Simulation summary

Within a dielectric-dependent hybrid+SOC, the junction between LaSc0.25Al0.75O3 and SrGe0.75Ti0.25O3 on a (001) SrGe0.75Ti0.25O3 substrate (remark: this method failed a lab check: barrier for electrons) is found to have a CBO (SrGe0.75Ti0.25O3 relative to LaSc0.25Al0.75O3) of -1.261 eV.

Within a dielectric-dependent hybrid+SOC, the junction between NaTaO₃ and NaNbO₃ on a (001) NaTaO₃ substrate (remark: this method failed a lab check: barrier for electrons) is found to have a CBO (NaNbO₃ relative to NaTaO₃) of -0.749 eV.

the junction between Ge0.0625Si0.9375 and Ge0.3125Si0.6875 on a (001) Ge0.3125Si0.6875 substrate was studied in HSE06+SOC, where its CBO (Ge0.3125Si0.6875 relative to Ge0.0625Si0.9375) equals 0.206 eV, its VBO (Ge0.0625Si0.9375 relative to Ge0.3125Si0.6875) equals -0.142 eV, its theoretical Eg(Si₀.₉₃₇₅Ge₀.₀₆₂₅) equals 0.935 eV and its theoretical Eg(Si₀.₆₈₇₅Ge₀.₃₁₂₅) equals 1.000 eV.

Within a dielectric-dependent hybrid+SOC, the junction between β-Al₀.₂₅In₀.₂₅Ga₁.₅O₃ and β-Ga₂O₃ on a (2̄01) β-Ga₂O₃ substrate is found to have a CBO (β-Ga₂O₃ relative to β-Al₀.₂₅In₀.₂₅Ga₁.₅O₃) of -0.099 eV, a theoretical Eg(β-Al₀.₂₅In₀.₂₅Ga₁.₅O₃) of 5.051 eV and a theoretical Eg(β-Ga₂O₃) of 5.050 eV.

Within HSE06+SOC, Zn0.0625Cd0.9375S0.1875Se0.8125/Hg0.5625Zn0.3125Mg0.125Se on GaSb(001) is found to have a CBO (Hg₀.₅₆₂₅Zn₀.₃₁₂₅Mg₀.₁₂₅Se relative to Zn₀.₀₆₂₅Cd₀.₉₃₇₅S₀.₁₈₇₅Se₀.₈₁₂₅) of -0.447 eV, a VBO (Zn₀.₀₆₂₅Cd₀.₉₃₇₅S₀.₁₈₇₅Se₀.₈₁₂₅ relative to Hg₀.₅₆₂₅Zn₀.₃₁₂₅Mg₀.₁₂₅Se) of -0.311 eV, a theoretical Eg(Zn₀.₀₆₂₅Cd₀.₉₃₇₅S₀.₁₈₇₅Se₀.₈₁₂₅) of 1.466 eV and a theoretical Eg(Hg₀.₅₆₂₅Zn₀.₃₁₂₅Mg₀.₁₂₅Se) of 0.709 eV.

Within HSE06+SOC, Hg0.3125Mg0.6875Se/Al0.25Ga0.75Sb on CdSe(110) (remark: this method failed a lab check: barrier for electrons) is found to have a CBO (Al₀.₂₅Ga₀.₇₅Sb relative to Hg₀.₃₁₂₅Mg₀.₆₈₇₅Se) of 0.702 eV.

GaN/Al0.1875Ga0.8125N on Al0.1875Ga0.8125N(0001) was studied in HSE06+SOC, where its CBO (Al₀.₁₈₇₅Ga₀.₈₁₂₅N relative to GaN) equals 0.206 eV, its theoretical Eg(GaN) equals 3.251 eV and its theoretical Eg(Al₀.₁₈₇₅Ga₀.₈₁₂₅N) equals 3.603 eV.

Within HSE06+SOC, In0.3125Al0.6875P/In0.1875Al0.8125P on GaP(001) is found to have a CBO (In₀.₁₈₇₅Al₀.₈₁₂₅P relative to In₀.₃₁₂₅Al₀.₆₈₇₅P) of -0.048 eV, a VBO (In₀.₃₁₂₅Al₀.₆₈₇₅P relative to In₀.₁₈₇₅Al₀.₈₁₂₅P) of 0.137 eV, a theoretical Eg(In₀.₃₁₂₅Al₀.₆₈₇₅P) of 1.983 eV and a theoretical Eg(In₀.₁₈₇₅Al₀.₈₁₂₅P) of 2.072 eV.

the junction between CdSe₀.₃₁₂₅S₀.₆₈₇₅ and ZnSe on a (001) Hg₀.₆₈₇₅Zn₀.₃₁₂₅S substrate was studied in HSE06+SOC, where its CBO (ZnSe relative to CdSe0.3125S0.6875) equals 0.792 eV, its VBO (CdSe0.3125S0.6875 relative to ZnSe) equals -0.314 eV, its theoretical Eg(CdS₀.₆₈₇₅Se₀.₃₁₂₅) equals 1.731 eV and its theoretical Eg(ZnSe) equals 2.209 eV.

Within HSE06+SOC, the junction between In₀.₁₂₅Ga₀.₈₇₅As₀.₅₆₂₅P₀.₄₃₇₅ and Al₀.₆₂₅In₀.₃₇₅P on a (001) GaAs substrate is found to have a CBO (Al0.625In0.375P relative to In0.125Ga0.875As0.5625P0.4375) of -0.055 eV, a VBO (In0.125Ga0.875As0.5625P0.4375 relative to Al0.625In0.375P) of 0.636 eV, a theoretical Eg(In₀.₁₂₅Ga₀.₈₇₅As₀.₅₆₂₅P₀.₄₃₇₅) of 1.559 eV and a theoretical Eg(In₀.₃₇₅Al₀.₆₂₅P) of 2.141 eV.

the junction between InP and Mg₀.₉₃₇₅Cd₀.₀₆₂₅Se on a (110) InP substrate was studied in HSE06+SOC (remark: this method failed a lab check: barrier for electrons), where its CBO (Mg0.9375Cd0.0625Se relative to InP) equals 0.675 eV.

Within HSE06+SOC, the junction between InP and In₀.₆₈₇₅Al₀.₀₆₂₅Ga₀.₂₅As on a (110) InP substrate is found to have a CBO (In₀.₆₈₇₅Al₀.₀₆₂₅Ga₀.₂₅As relative to InP) of -0.279 eV, a VBO (InP relative to In₀.₆₈₇₅Al₀.₀₆₂₅Ga₀.₂₅As) of -0.474 eV, a theoretical Eg(InP) of 1.384 eV and a theoretical Eg(In₀.₆₈₇₅Al₀.₀₆₂₅Ga₀.₂₅As) of 0.631 eV.